Within r²SCAN+rVV10//rev-vdW-DF2, the reaction Ru(cymene)* + O* → Ru(cyclo[C(C(CH3)2)CHCHC(CH3)CHCH])* + OH* on Ru(0001) (cymene: p-cymene) (remark: the same calculation in rev-vdW-DF2 missed its lab check; the barrier may be too low, as DFT didn't follow the whole path) is found to have an ETS − EIS, with the reactants adsorbed separately as the initial state of 1.57 eV. Mo(cyclo[CCHCHCHCH])CpCl2 adsorbed on Mo(110) was studied in r²SCAN+rVV10//rev-vdW-DF2 (remark: the same calculation in rev-vdW-DF2 missed its lab check; some starts fell apart, so it may be short-lived), where its reaction energy to form it from solid molybdenum and gaseous CH4, HCl and H2 equals 5.32 eV. Within r²SCAN molecular dynamics, one impact of a neutral 25 eV He atom on pristine W(100) (incidence ⊥ surface, top-layer W 0.81 Å off the incident axis, another W 1.67 Å off it at depth 1.5 Å, slab T = 0 K, depth from the top host atom (+ below, − above)) (remark: one trajectory, not a mean) is found to have a projectile depth in the 48 fs snapshot of -3.68 angstrom. A Si-site vacancy (VSi) in ZrSi (zirconium silicide) in Cmcm, #63 was studied in r2SCAN, where its defect relaxation volume (96-site supercell) equals -2.4 Å³. Within r2SCAN, the Cu-F complex (substitutional Cu and off-center substitutional F on two Al sites) in Al in Fm-3m, #225 (supercell of 108 sites, pair distance 4.26 Å, ideal sites 2.82 Å apart, no shared host neighbours, F with 3 neighbouring Al) (remark: this method missed its lab check on indium's pairs in Cu and Ag; may include binding to the vacancy beside F; may not be converged with the k-mesh) is found to have a binding energy Eb (positive values indicate an attractive interaction) of 0.005 eV. Within HSE06 on r²SCAN+rVV10 geometries, cubic rocksalt (B1) GaN with zinc and zirconium substituting 16.7% and 16.7% of the cations, respectively (0 GPa, Ga32Zn8Zr8N48 quasirandom supercell, single configuration) (remark: this method missed its lab check) is found to have a calculated energy band gap (counting any defect levels) of 2.70 eV. Within HSE06 on r²SCAN geometries, an In atom (bonded to 5 O; 3.78 Å from the defect) at interstitial H (charge +1; as a hydroxyl; nearest metals Zn at 2.5 Å, Zn at 2.6 Å, Zn at 2.6 Å, Zn at 2.7 Å and Zn at 2.7 Å) in amorphous In-Zn-O with In:Zn = 1:1 (remark: such values missed their lab check, which had only other elements; a learned potential made the glass; the structure isn't a minimum in HSE06; includes a lasting rearrangement of the glass) is found to have a ¹¹⁵In C_Q of -268 MHz. Si-site P (PSi) in 4H-SiC (1×10²⁰ cm⁻³ defects of charge +1 on quasi-cubic Si sites of the 4H lattice, at 300 K within the RTA, ignoring scattering by free carriers) was studied in r²SCAN + T-matrix and Boltzmann transport (remark: this method missed its lab check on dopants that give free carriers; the defect's scattering is probably a little low), where its upper cutoff frequency for 50% of the cumulative phonon thermal conductivity equals 4.8 THz and its phonon MFP at 50% thermal conductivity accumulation equals 880 nm. Si-site Ti (TiSi) in beta-Si3N4 in P63/m, #176 (charge -1, spin 1/2, about Cs symmetry, nucleus: Si with 4 N at 1.73 to 1.74 Å, 4.58 Å from the atom with the most spin) was studied in r²SCAN on HSE06 geometries (remark: the isotropic part lacks core polarization), where its isotropic hyperfine interaction with the ²⁹Si nucleus equals -12.3 MHz and its b(²⁹Si) (A∥ = a + 2b) equals -0.74 MHz. Within r2SCAN, an H atom (neighbours Ga at 1.58 Å (which has 4 O), Zn at 1.75 Å (3 O); nearest O at 2.60 and 2.77 Å) at an O vacancy holding one H (charge +1; as H on metal; the missing O was bonded to 1 Ga and 3 Zn; nearest metals Ga at 1.7 Å, Zn at 1.9 Å, Zn at 2.5 Å, Zn at 2.6 Å and Zn at 3.2 Å) in non-crystalline In–Ga–Zn oxide with [In]:[Ga]:[Zn] = 1:1:4 (remark: such values missed their lab check, which had only other elements; a learned potential made the glass; includes a lasting rearrangement of the glass) is found to have a C_Q(²H) of 0.096 MHz and a quadrupolar asymmetry parameter ηQ of 0.15. a T-phase (P42/nmc) ZrO2 (100) film with 16 layers of metal ions and vacuum on both sides (indices in the a, b, c = 3.6, 3.6, 5.2 Å setting, adsorbate-free) was studied in one-shot HSE06 on r²SCAN+rVV10 orbitals and geometries (remark: not checked against measurements; the k-mesh can miss a band edge), where its mean electron affinity χ of the two faces, referenced to the bulk conduction band minimum equals 1.10 eV. Within ωB97M-V with measured sublimation enthalpies and rev-vdW-DF2's formation energy of the solid, the deposition of MoSi2(s) from MoCl4(g) and 2 Si2H6(g), releasing 2 SiCl2(g) and 6 H2(g) (remark: this method missed its lab check) is found to have a ΔHr at 298 K of -2.97 eV. dissociative electron attachment to gas-phase Se(CF3) giving Se⁻ + CF3 was studied in ωB97M-V//ωB97X-D3(BJ) (remark: not checked against measurements), where its thermochemical threshold at 0 K equals 0.69 eV. An O atom (bonded to 4 In at 2.09 to 2.29 Å) in non-crystalline In–Ga–Zn oxide with [In]:[Ga]:[Zn] = 2:1:1 (undefected host, quenched structure no. 6) was studied in r2SCAN (remark: such values missed their lab check; a learned potential made the glass), where its ¹⁷O quadrupolar coupling constant C_Q equals -1.86 MHz and its quadrupolar asymmetry parameter ηQ equals 0.57. Within harmonic transition-state theory on RPBE//rev-vdW-DF2, the reaction Ni(iPr-dad)2* → Ni(iPr-dad)* + iPr-dad* on Ni/Si-terminated NiSi(111) (iPr-dad: 1,4-diisopropyl-1,4-diazabutadiene) (remark: the path may rise further; only an estimate, as no saddle converged; the reactant is unbound in this method, so this means little) is found to have a log10 kf(200 °C) in s⁻¹ of 8.4, a log10 kf(300 °C) in s⁻¹ of 9.0 and a log10 kf(400 °C) in s⁻¹ of 9.5. ion-pair production in the gas phase (e + SnH2I2 → SnH2I⁺ + I⁻ + e) was studied in ωB97M-V//ωB97X-D3(BJ) (remark: not checked against measurements), where its thermochemical threshold at 0 K equals 7.19 eV.